Relaxed structures from a DFT study of interstitial Ni at the perfect screw dislocation in Si (Fd-3m)

They can include metastable forms and reference structures, such as a clean host or a free molecule. Learned potentials proposed many of the starting structures, and made any amorphous part.

The defect in the dipole's cell (NiSi576), relaxed in r2SCAN:
577
Lattice="20.3435 -18.8596 1.9249 19.8426 18.8596 -1.9245 0 0 15.3992" pbc="T T T"
Si 28.894 9.824 -0.967
Si 13.292 8.962 -0.66
Si 26.66 9.086 -0.747
Si 24.423 5.985 -0.581
Si 13.285 6.606 -0.614
Si 24.414 13.014 -0.578
Si 17.767 5.879 -0.464
Si 19.983 6.69 -0.466
Si 19.977 9.045 -0.493
Si 15.511 9.773 -0.535
Si 22.198 9.851 -0.545
Si 15.51 12.131 -0.49
Si 22.192 12.209 -0.483
Si 17.727 12.937 -0.429
Si 17.791 3.525 -0.34
Si 17.708 15.293 -0.296
Si 19.917 16.11 -0.285
Si 39.056 0.391 0.019
Si 19.85 18.461 -0.038
Si 5.596 0.445 0.08
Si 28.739 0.546 0.221
Si 13.501 -2.811 0.342
Si 26.491 -2.515 0.439
Si 5.487 2.788 0.359
Si 34.524 3.476 0.387
Si 32.303 2.659 0.505
Si 11.318 -3.699 0.632
Si 7.72 3.508 0.61
Si 11.308 -6.017 0.708
Si 7.716 5.882 0.712
Si 30.023 6.685 0.833
Si 30.027 9.041 0.91
Si 29.138 -9.004 0.985
Si 9.057 -6.679 1.035
Si 29.136 -6.62 0.971
Si 9.942 8.991 1.007
Si 27.772 6.026 1.147
Si 9.937 6.634 1.064
Si 27.76 3.711 1.208
Si 12.173 9.752 1.226
Si 25.548 9.856 1.23
Si 31.367 -5.9 1.257
Si 12.206 2.674 1.349
Si 25.546 12.22 1.297
Si 31.298 -3.533 1.395
Si 6.763 -2.66 1.375
Si 25.524 2.948 1.43
Si 14.414 5.842 1.355
Si 16.635 6.647 1.439
Si 23.323 6.722 1.383
Si 16.631 9.003 1.404
Si 23.319 9.077 1.365
Si 18.85 9.81 1.435
Si 14.395 12.914 1.429
Si 4.545 -3.483 1.501
Si 14.427 3.484 1.487
Si 21.104 5.916 1.466
Si 18.843 12.166 1.488
Si 21.059 12.973 1.468
Si 33.545 -2.796 1.6
Si 10.283 -0.548 1.595
Si 18.913 2.743 1.617
Si 21.122 3.56 1.581
Si 21.03 15.327 1.612
Si 25.409 0.644 1.67
Si 33.458 -0.448 1.841
Si 23.307 -0.337 1.832
Si 16.775 -0.427 1.933
Si 2.196 0.42 1.909
Si 12.404 0.351 1.872
Si 18.978 0.392 1.871
Si 35.689 0.363 1.928
Si 6.675 -0.337 2.027
Si 21.185 -3.531 2.144
Si 23.359 -2.699 2.119
Si 19.156 -16.116 2.182
Si 21.368 -15.3 2.203
Si 16.824 -2.779 2.162
Si 21.35 -12.945 2.331
Si 19.084 -6.698 2.324
Si 21.298 -5.884 2.334
Si 14.615 -3.585 2.274
Si 35.652 2.709 2.266
Si 4.361 3.575 2.285
Si 16.882 -12.216 2.368
Si 23.57 -12.142 2.409
Si 16.874 -9.858 2.415
Si 23.573 -9.783 2.441
Si 19.095 -9.054 2.374
Si 14.632 -5.939 2.407
Si 14.659 -13.02 2.457
Si 25.813 -6.613 2.531
Si 10.152 -2.772 2.501
Si 31.17 3.501 2.545
Si 12.418 -9.082 2.613
Si 25.797 -8.974 2.588
Si 12.418 -6.735 2.62
Si 28.836 0.58 2.734
Si 8.814 2.868 2.658
Si 31.162 5.862 2.684
Si 26.68 -2.415 2.818
Si 28.07 -5.943 2.945
Si 8.71 0.562 2.93
Si 28.896 9.834 2.891
Si 7.936 -5.862 3.029
Si 28.929 2.878 3.04
Si 11.066 5.838 3.062
Si 26.666 6.724 3.137
Si 26.665 9.081 3.134
Si 32.526 -6.756 3.167
Si 7.945 -3.494 3.15
Si 11.064 3.475 3.185
Si 13.29 6.627 3.243
Si 13.288 8.988 3.197
Si 24.438 5.955 3.312
Si 15.511 9.78 3.317
Si 22.192 9.847 3.307
Si 24.409 13.004 3.262
Si 26.711 -0.17 3.418
Si 24.452 3.604 3.416
Si 17.758 5.873 3.384
Si 19.977 6.684 3.384
Si 19.972 9.04 3.356
Si 15.509 12.137 3.363
Si 22.187 12.203 3.366
Si 17.724 12.945 3.425
Si 34.734 -3.588 3.487
Si 30.437 -2.808 3.495
Si 3.395 -2.714 3.483
Si 15.563 2.7 3.466
Si 22.243 2.784 3.524
Si 17.779 3.517 3.508
Si 36.94 -2.779 3.569
Si 17.701 15.301 3.563
Si 19.909 16.114 3.573
Si 28.336 -3.737 3.73
Si 3.239 -0.374 3.823
Si 20.096 -0.394 3.821
Si 36.875 -0.425 3.797
Si 15.601 0.358 3.811
Si 22.283 0.432 3.769
Si 39.082 0.391 3.841
Si 19.831 18.464 3.837
Si 13.377 -0.458 3.919
Si 5.404 0.438 3.899
Si 32.487 0.36 3.89
Si 24.618 -3.491 3.993
Si 22.494 -16.09 4.101
Si 18.028 -15.341 4.139
Si 17.939 -3.564 4.107
Si 20.145 -2.745 4.072
Si 17.973 -5.918 4.242
Si 13.486 -2.802 4.193
Si 30.365 -0.537 4.183
Si 5.472 2.795 4.211
Si 18.007 -12.984 4.273
Si 24.689 -12.933 4.336
Si 20.228 -12.177 4.264
Si 20.222 -9.82 4.3
Si 22.444 -9.017 4.345
Si 15.756 -6.721 4.32
Si 22.442 -6.659 4.284
Si 34.523 3.495 4.253
Si 13.547 -12.231 4.428
Si 15.761 -9.076 4.356
Si 24.663 -5.836 4.378
Si 11.255 -3.523 4.447
Si 32.301 2.689 4.389
Si 26.912 -12.158 4.515
Si 13.543 -9.88 4.493
Si 26.924 -9.806 4.536
Si 11.266 -5.897 4.545
Si 7.658 3.681 4.5
Si 7.675 5.998 4.582
Si 30.024 6.653 4.676
Si 29.185 -9.163 4.847
Si 29.213 -6.844 4.84
Si 30.021 9.016 4.755
Si 9.051 -6.663 4.896
Si 9.938 6.619 4.937
Si 9.962 8.961 4.903
Ni 26.627 -3.077 4.966
Si 27.809 5.88 5.009
Si 31.443 -6.055 5.102
Si 27.828 3.5 5.088
Si 12.182 9.747 5.116
Si 25.532 9.878 5.078
Si 6.769 -2.693 5.195
Si 12.212 2.647 5.229
Si 14.411 5.83 5.205
Si 23.313 6.724 5.238
Si 23.312 9.079 5.218
Si 25.531 12.231 5.151
Si 31.617 -3.734 5.265
Si 4.548 -3.499 5.339
Si 25.608 2.734 5.3
Si 14.432 3.468 5.341
Si 21.097 5.915 5.316
Si 16.633 6.643 5.29
Si 16.63 9.002 5.255
Si 18.85 9.812 5.285
Si 18.846 12.169 5.338
Si 14.407 12.905 5.3
Si 21.064 12.98 5.317
Si 21.117 3.559 5.429
Si 33.736 -2.808 5.476
Si 25.723 0.356 5.528
Si 8.686 0.532 5.45
Si 18.905 2.743 5.462
Si 21.038 15.336 5.462
Si 6.568 -0.37 5.732
Si 16.776 -0.431 5.736
Si 23.474 -0.371 5.679
Si 33.675 -0.444 5.719
Si 18.965 0.391 5.695
Si 2.195 0.419 5.808
Si 35.837 0.374 5.784
Si 12.295 0.322 5.865
Si 19.165 -16.119 6.026
Si 21.377 -15.31 6.047
Si 21.34 -3.53 5.993
Si 16.816 -2.781 6.005
Si 23.589 -2.711 5.975
Si 14.607 -3.592 6.12
Si 35.682 2.713 6.11
Si 4.357 3.575 6.141
Si 21.355 -12.955 6.178
Si 16.887 -12.205 6.221
Si 19.105 -9.044 6.225
Si 19.098 -6.687 6.175
Si 14.63 -5.946 6.248
Si 21.321 -5.883 6.181
Si 14.666 -13.008 6.319
Si 23.575 -12.154 6.257
Si 16.883 -9.848 6.267
Si 23.57 -9.799 6.285
Si 12.409 -9.087 6.436
Si 25.797 -9.018 6.427
Si 12.408 -6.73 6.422
Si 25.811 -6.655 6.358
Si 28.214 -3.727 6.438
Si 8.822 2.751 6.368
Si 31.13 3.481 6.43
Si 10.156 -2.882 6.492
Si 31.139 5.851 6.545
Si 28.08 -6.035 6.69
Si 30.376 -0.604 6.698
Si 28.891 9.815 6.733
Si 10.262 -0.578 6.773
Si 7.917 -5.858 6.888
Si 11.051 5.822 6.925
Si 26.658 6.722 6.933
Si 7.911 -3.494 7.029
Si 30.358 -2.917 7.034
Si 28.92 2.746 7.046
Si 11.033 3.46 7.02
Si 26.658 9.072 6.952
Si 32.537 -6.761 7.076
Si 24.449 5.907 7.127
Si 13.286 6.597 7.096
Si 13.298 8.951 7.055
Si 24.412 13.016 7.123
Si 24.47 3.54 7.224
Si 17.762 5.882 7.236
Si 19.98 6.691 7.235
Si 19.974 9.047 7.208
Si 15.514 9.768 7.175
Si 22.193 9.858 7.157
Si 15.516 12.125 7.225
Si 22.188 12.214 7.22
Si 3.412 -2.714 7.328
Si 15.577 2.708 7.323
Si 17.73 12.938 7.28
Si 34.784 -3.602 7.395
Si 22.247 2.763 7.355
Si 17.786 3.527 7.358
Si 17.724 15.292 7.434
Si 19.925 16.114 7.431
Si 36.969 -2.778 7.461
Si 20.087 -0.403 7.637
Si 26.695 -0.428 7.604
Si 32.404 0.318 7.592
Si 15.726 0.366 7.647
Si 22.298 0.408 7.567
Si 13.562 -0.451 7.734
Si 3.369 -0.371 7.683
Si 36.879 -0.426 7.7
Si 39.066 0.396 7.718
Si 19.851 18.465 7.666
Si 5.594 0.445 7.781
Si 17.96 -3.562 7.933
Si 20.185 -2.754 7.885
Si 22.488 -16.087 7.962
Si 18.047 -15.329 7.985
Si 24.677 -3.512 8
Si 13.489 -2.81 8.039
Si 28.784 0.524 7.971
Si 18.018 -12.977 8.12
Si 20.236 -12.173 8.11
Si 20.228 -9.818 8.148
Si 22.446 -6.661 8.132
Si 17.969 -5.917 8.088
Si 26.917 -2.752 8.14
Si 5.485 2.789 8.06
Si 34.528 3.475 8.091
Si 24.69 -12.93 8.197
Si 15.755 -9.078 8.206
Si 22.45 -9.017 8.192
Si 15.748 -6.721 8.169
Si 24.672 -5.866 8.227
Si 32.31 2.649 8.212
Si 13.528 -12.227 8.282
Si 13.526 -9.862 8.34
Si 11.308 -3.702 8.33
Si 7.717 3.509 8.313
Si 26.906 -12.134 8.415
Si 26.914 -9.785 8.412
Si 11.304 -6.02 8.407
Si 7.713 5.882 8.417
Si 30.016 6.67 8.533
Si 30.022 9.03 8.609
Si 29.165 -9.102 8.695
Si 29.186 -6.759 8.671
Si 9.054 -6.685 8.735
Si 9.936 8.99 8.746
Si 27.765 6 8.846
Si 9.932 6.631 8.791
Si 27.754 3.678 8.909
Si 12.17 9.749 8.936
Si 25.548 9.853 8.924
Si 31.387 -5.932 8.951
Si 25.546 12.217 8.994
Si 31.396 -3.555 9.076
Si 6.758 -2.659 9.075
Si 12.204 2.674 9.058
Si 14.414 5.84 9.062
Si 16.634 6.647 9.142
Si 23.327 6.707 9.06
Si 16.631 9.003 9.111
Si 23.321 9.066 9.052
Si 18.849 9.812 9.138
Si 14.386 12.91 9.139
Si 4.541 -3.481 9.202
Si 25.573 2.772 9.164
Si 14.425 3.483 9.189
Si 21.106 5.907 9.157
Si 18.842 12.167 9.195
Si 21.057 12.98 9.17
Si 33.614 -2.808 9.294
Si 10.279 -0.548 9.293
Si 18.913 2.738 9.306
Si 21.125 3.55 9.266
Si 21.034 15.332 9.324
Si 25.51 0.4 9.438
Si 33.484 -0.46 9.539
Si 16.773 -0.43 9.623
Si 23.335 -0.385 9.551
Si 2.198 0.424 9.611
Si 12.4 0.351 9.574
Si 18.98 0.387 9.554
Si 35.705 0.364 9.628
Si 6.673 -0.335 9.728
Si 16.82 -2.784 9.836
Si 19.162 -16.113 9.882
Si 21.372 -15.299 9.903
Si 21.287 -3.539 9.854
Si 23.506 -2.727 9.862
Si 21.351 -12.944 10.031
Si 19.091 -6.697 10.02
Si 21.311 -5.892 10.028
Si 14.61 -3.589 9.959
Si 35.658 2.708 9.967
Si 4.362 3.582 9.987
Si 16.884 -12.216 10.068
Si 23.569 -12.143 10.109
Si 16.877 -9.858 10.115
Si 23.569 -9.785 10.139
Si 19.1 -9.053 10.072
Si 14.629 -5.943 10.103
Si 14.66 -13.022 10.158
Si 25.796 -6.625 10.216
Si 10.146 -2.772 10.198
Si 31.153 3.482 10.249
Si 12.414 -9.089 10.312
Si 25.789 -8.981 10.286
Si 12.415 -6.741 10.318
Si 28.043 -3.502 10.313
Si 8.814 2.869 10.36
Si 31.152 5.848 10.385
Si 28.033 -5.871 10.475
Si 28.794 0.553 10.494
Si 8.709 0.563 10.629
Si 28.894 9.832 10.588
Si 7.934 -5.864 10.727
Si 7.942 -3.495 10.848
Si 28.902 2.863 10.756
Si 11.062 5.844 10.778
Si 26.662 6.722 10.828
Si 26.664 9.079 10.827
Si 32.518 -6.759 10.877
Si 11.062 3.478 10.896
Si 13.288 6.631 10.949
Si 13.283 8.993 10.906
Si 30.246 -2.793 10.991
Si 24.436 5.944 10.982
Si 15.508 9.782 11.023
Si 22.194 9.848 10.993
Si 24.412 13.004 10.96
Si 24.443 3.592 11.07
Si 17.76 5.87 11.081
Si 19.979 6.681 11.075
Si 19.976 9.037 11.052
Si 15.5 12.139 11.071
Si 22.19 12.203 11.059
Si 17.717 12.946 11.13
Si 34.71 -3.593 11.217
Si 3.398 -2.711 11.19
Si 15.564 2.697 11.163
Si 22.234 2.778 11.21
Si 17.778 3.514 11.199
Si 36.922 -2.782 11.291
Si 26.746 -0.346 11.348
Si 17.687 15.302 11.277
Si 19.9 16.115 11.282
Si 3.241 -0.371 11.526
Si 20.08 -0.397 11.505
Si 36.873 -0.427 11.505
Si 15.599 0.354 11.503
Si 22.267 0.427 11.452
Si 39.08 0.39 11.546
Si 19.829 18.465 11.541
Si 13.375 -0.463 11.615
Si 5.406 0.443 11.601
Si 32.493 0.354 11.575
Si 20.115 -2.751 11.721
Si 22.496 -16.086 11.803
Si 18.033 -15.34 11.84
Si 17.918 -3.571 11.775
Si 30.373 -0.556 11.843
Si 17.969 -5.924 11.935
Si 24.624 -3.485 11.872
Si 13.482 -2.806 11.882
Si 5.474 2.802 11.912
Si 18.009 -12.983 11.973
Si 24.689 -12.924 12.038
Si 20.229 -12.175 11.964
Si 20.222 -9.818 12.001
Si 22.445 -9.013 12.047
Si 15.752 -6.727 12.016
Si 22.437 -6.654 11.986
Si 34.518 3.49 11.95
Si 13.539 -12.24 12.127
Si 15.756 -9.083 12.054
Si 24.66 -5.845 12.089
Si 11.252 -3.525 12.141
Si 26.839 -2.655 12.091
Si 32.296 2.682 12.085
Si 26.912 -12.144 12.217
Si 13.538 -9.887 12.191
Si 26.912 -9.788 12.235
Si 11.264 -5.899 12.242
Si 7.66 3.689 12.199
Si 7.673 6.008 12.28
Si 30.02 6.659 12.373
Si 29.136 -9.03 12.523
Si 29.134 -6.661 12.493
Si 30.02 9.021 12.453
Si 9.05 -6.665 12.593
Si 9.921 6.679 12.625
Si 9.924 9.046 12.581
Si 27.802 5.899 12.707
Si 31.396 -6.021 12.782
Si 27.801 3.527 12.789
Si 12.161 9.779 12.808
Si 25.534 9.88 12.773
Si 25.534 12.232 12.848
Si 31.37 -3.703 12.895
Si 6.774 -2.691 12.895
Si 12.218 2.641 12.928
Si 14.416 5.828 12.904
Si 23.306 6.738 12.907
Si 23.311 9.088 12.901
Si 4.556 -3.499 13.039
Si 25.552 2.842 12.999
Si 14.436 3.466 13.04
Si 21.095 5.918 13.007
Si 16.637 6.64 12.988
Si 16.634 8.999 12.953
Si 18.855 9.808 12.982
Si 18.848 12.166 13.035
Si 14.378 12.92 12.994
Si 21.067 12.976 13.014
Si 33.567 -2.811 13.14
Si 8.69 0.534 13.149
Si 21.107 3.564 13.115
Si 25.62 0.511 13.229
Si 18.899 2.744 13.154
Si 21.044 15.332 13.158
Si 6.571 -0.368 13.431
Si 16.765 -0.433 13.428
Si 23.413 -0.352 13.38
Si 33.65 -0.449 13.419
Si 18.95 0.392 13.382
Si 2.195 0.421 13.511
Si 35.819 0.363 13.485
Si 12.3 0.317 13.566
Si 19.166 -16.119 13.728
Si 21.378 -15.309 13.749
Si 21.196 -3.534 13.676
Si 16.801 -2.783 13.683
Si 23.376 -2.706 13.657
Si 14.599 -3.595 13.808
Si 35.673 2.705 13.808
Si 4.359 3.58 13.842
Si 21.355 -12.952 13.879
Si 16.882 -12.21 13.921
Si 19.096 -9.05 13.925
Si 19.085 -6.695 13.875
Si 14.629 -5.948 13.945
Si 21.301 -5.885 13.881
Si 14.661 -13.013 14.018
Si 23.574 -12.148 13.96
Si 16.876 -9.854 13.967
Si 23.565 -9.791 13.991
Si 12.408 -9.086 14.134
Si 25.792 -9.009 14.135
Si 12.407 -6.729 14.119
Si 25.78 -6.645 14.067
Si 8.824 2.754 14.063
Si 31.121 3.488 14.122
Si 10.163 -2.881 14.192
Si 31.136 5.858 14.241
Si 27.939 -3.462 14.262
Si 27.989 -5.837 14.358
Si 30.347 -0.576 14.362
Si 10.266 -0.577 14.473
Si 7.919 -5.857 14.586
Si 11.05 5.835 14.598
Si 26.655 6.741 14.634
Si 7.918 -3.493 14.728
Si 30.204 -2.868 14.744
Si 28.903 2.773 14.734
Si 11.034 3.469 14.705
Si 32.5 -6.725 14.765
Si 24.413 3.651 14.904
Si 3.417 -2.715 15.025
Si 15.582 2.706 15.023
Si 34.68 -3.586 15.066
Si 36.9 -2.779 15.147
Si 22.222 2.792 15.053
Si 20.05 -0.39 15.335
Si 26.561 -0.229 15.262
Si 32.378 0.328 15.286
Si 15.732 0.364 15.349
Si 22.248 0.438 15.262
Si 13.569 -0.454 15.435
Si 3.372 -0.372 15.381
Si 36.864 -0.428 15.401
Si 17.903 -3.562 15.631
Si 24.413 -3.507 15.62
Si 20.097 -2.743 15.579
Si 22.49 -16.085 15.663
Si 18.04 -15.335 15.684
Si 18.013 -12.981 15.82
Si 20.231 -12.176 15.81
Si 20.221 -9.821 15.85
Si 22.43 -6.659 15.84
Si 17.959 -5.918 15.788
Si 24.693 -12.923 15.897
Si 15.751 -9.079 15.906
Si 22.441 -9.016 15.898
Si 15.742 -6.723 15.869
Si 24.648 -5.846 15.934
Si 13.525 -12.225 15.98
Si 13.523 -9.861 16.039
Si 26.909 -12.125 16.115
Si 26.914 -9.772 16.111
